Calculated properties

TiPbSr2O6 [P4mm]; GLLB-SC; electron band mass: 0.38 m0
AlInO3 [R3c], uniaxially strained by +1.5% along [1-100], zero transverse strain; HSE06@PBE; calculated energy gap: 3.93 eV